Calculated properties

r²SCAN predicts that Ag6Au2In in Immm, no. 71 (constrained to the Cu2Ag6In lattice) has a theoretical energy band gap of 0.00 eV.
LDA gives GaRhV3W3 in R3, no. 146 a theoretical energy band gap of 0.00 eV.
Measurements on unstrained MgSiO3 (enstatite, Pbca) find a band gap of 8.8 eV (300 K, normal-incidence specular reflectance). AK13 predicts that akimotoite (MgSiO3) in R-3 (-4.5% uniaxial strain along [1-100], other dimensions held) has a theoretical energy band gap of 8.54 eV.
HSE predicts that C4H12F4O2Te2Pb2 in P-1, no. 2 (P = 4.5 GPa) has a theoretical energy band gap of 4.16 eV.
HSE predicts that SnGe2Si2 in Imm2 (+1.5% uniaxial strain along [100]) has a theoretical energy band gap of 0.47 eV.
optB88-vdW gives TaZn7 in Fm-3m (+3% uniaxial strain along [111], other dimensions held) a theoretical energy band gap of 0.00 eV.
HSE gives AgPt in Pm-3m, no. 221 a theoretical energy band gap of 0.00 eV.
HSE06+D3 gives CClN in P4/nmm, no. 129 a theoretical energy band gap of 7.58 eV.
Measurements on CdS (phase not stated) find a band gap of 2.4 eV (bulk crystal). SOGGA predicts that CdS in R3m, no. 160 has a theoretical energy band gap of 1.10 eV.
HSE06+D3(BJ) predicts that Mo3NbSe7Te in P3m1, no. 156 ((0001) plane strained biaxially by +2%, remaining dimensions unchanged) has a theoretical energy band gap of 0.00 eV.
HSE gives Ga3Mg2Si4Sr2Zn in Cm, no. 8 a theoretical energy band gap of 0.00 eV.
DD-RSH-CAM predicts that Br2CdI4InRb in C2, no. 5 (biaxially strained by -0.75% in the (001) plane) has a theoretical energy band gap of 4.06 eV.
mBEEF gives Pd3Se7TaTe in Pm, no. 6 (uniaxial [001] strain of +2.4%) a theoretical energy band gap of 0.00 eV.
Measurements on unstrained Fe (Im-3m) find a band gap of 0 eV (a metal, no gap). mBEEF predicts that hcp Fe in P63/mmc (+2.4% shear strain between [11-20] and [1-100]) has a theoretical energy band gap of 0.00 eV.
OFR2 predicts that C2Lu3 in P-3m1, no. 164 has a theoretical energy band gap of 0.00 eV.
GGA-PBEsol gives Cd6Se4TeS in C222 a theoretical energy band gap of 0.50 eV.
HSE gives Ba3Fe2O6Sr in C2, no. 5 a theoretical energy band gap of 1.15 eV.
r2SCAN+D3(BJ) predicts that S6Te2W3Zr in Imm2, no. 44 (uniaxial [001] strain of +1%) has a theoretical energy band gap of 0.00 eV.
LDA gives SrZrTeO6 in P312 (at 9 GPa) a theoretical energy band gap of 2.93 eV.
In experiments on Cu2GeHgS4 (high-temperature orthorhombic, Pmn21) at ambient pressure, the band gap is 1.6 eV. vdW-DF predicts that Cu2GeHgS4 in Pmn21, no. 31 (P = 12 GPa) has a theoretical energy band gap of 0.50 eV.
HSE predicts that CaCdF6Tl2 in P4/mmm, no. 123 (P = 3 GPa) has a theoretical energy band gap of 5.46 eV.
GGA-PBEsol gives As2Hf6Ni in P-62m, no. 189 (constrained to the Ti6NiAs2 lattice) a theoretical energy band gap of 0.00 eV.
LAK gives AlBN2 in P3m1, no. 156 a theoretical energy band gap of 5.37 eV.
GGA-PBEsol predicts that Pt3Cu4 in R3m (at 1.5 GPa) has a theoretical energy band gap of 0.00 eV.